Calculated properties

[HSE06+D3(BJ)] ordered Zr0.5Ti0.5Te2 (space group #12), +1.2% axial strain in the [100] direction: calculated energy band gap = 0.00 eV
[DFT-r2SCAN] ScInAl2N4 (space group C2/m), at 6 GPa: volume per atom = 9.9 Å^3/atom
[DFT-PBEsol] V2ZnCu (space group P4mm) (remark: doubtful: the k-mesh, or the interpolation on it, may be too coarse): basal-plane resistivity due to electron-phonon scattering at 300 K = 28.55 μΩ cm, phonon-induced electrical resistivity in the c direction at 300 K = 104.4 μΩ cm, EPC constant λ = 0.883, mean free path of electrons at 300 K = 2.154 nm
[DFT-HSE06] Sr2CN2F2 (space group #164): lattice constant a = 4.044 Å, cell parameter along the c axis = 8.360 Å, ρ_calc = 3.552 g/cm3, average nearest-neighbour interatomic distance = 1.954 Å, shortest Sr–X distance (X in the first shell) = 2.501 Å, maximum distance from Sr to its first-shell neighbors = 2.647 Å
[DFT-r2SCAN] Ba2Sc2Ag2Te5Se (space group #38): formation energy from the elements = -1.40 eV/atom
[DFT-r2SCAN] LaInS2 (space group #160): hole effective mass (harmonic mean over directions) = 0.444 m_e
[DFT-PBEsol] Ca3MgO (space group #221), at the lattice parameters of Ba3MgO: DOS within ~0.2 eV of EF = 0.593 states/eV per atom, direction-averaged Drude plasma frequency = 3.663 eV, ρ × λ (directional average) = 20.36 10⁻¹⁶ Ω m²
[rVV10] CF5NS2 (space group #2), pressurized to 1 GPa: lowest optical phonon frequency at Γ (imaginary shown as negative) = 44.95 1/cm
[DFT-PBEsol] HfTaNbC2 (space group Imm2), +2% biaxial strain in the (001) plane, other dimensions held (remark: without LO-TO splitting): highest-frequency Γ mode without LO–TO splitting = 633 1/cm
[MACE-MPA-0 (machine-learned potential)] Zn2SnO4 (space group #121): volume per atom = 14.9 Å^3/atom
[DFT-r2SCAN] In2Al2AsBi3 (space group P3m1): lowest optical phonon frequency at Γ (imaginary shown as negative) = 23.43 1/cm
[M06-SX] NaAgPtF6 (space group #149): calculated minimum vertical band gap = 4.542 eV
[GAM] PbSnSSe (space group #10), -1.5% axial strain in the [100] direction (remark: without LO-TO splitting): highest-frequency Γ mode without LO–TO splitting = 185 1/cm
[DFT-PBEsol] Pt2IrZn (space group Cmmm): bulk modulus B = 270 GPa
[DFT-HSE06] TiCoIrAl (space group Pmmm): calculated energy band gap = 0.00 eV
[DFT-PBEsol] Ti6In2ON (space group #225): ρ_calc = 6.340 g/cm3, average nearest-neighbour interatomic distance = 2.241 Å, lattice constant a = 8.305 Å, average distance d_avg from N to the 6 nearest atoms = 2.064 Å, average distance d_avg from O to the 6 nearest atoms = 2.089 Å
[DFT-r2SCAN] RbK3N4F2 (space group #8), pressurized to 15 GPa: volume per atom = 14.2 Å^3/atom
[DFT-r2SCAN] ordered Mg0.75Zn0.25O (space group #221), biaxial ε∥ = +1%, (001) plane: volume per atom = 9.5 Å^3/atom
[DFT-r2SCAN] Ca2InGaN2 (space group P4mm), at 6 GPa: relative volume change = -6.285 %
[DFT-PBEsol] YCu4Si2 (space group #139): DOS within ~0.2 eV of EF = 0.296 states/eV per atom
[BLYP] VZn2Ga (space group #123): formation energy from the elements = -0.15 eV/atom
[DFT-PBEsol] FrZnI3 (space group #194): electron effective mass m* = 0.55 m_e
[DFT-HSE06] TiRuAuPt (space group #47) (remark: doubtful: it includes the strain energy of another functional's geometry): formation energy from the elements = -0.52 eV/atom
[DFT (LDA)] ordered Hf0.25Ti0.75Zn (space group #139): DOS within ~0.2 eV of EF = 0.981 states/eV per atom